Calculated properties

Q: What does r2SCAN give for Sr2PdPt3In4 intermetallic (#115)?
A: The states at Fermi level with spin-orbit coupling is 0.47 per eV per atom.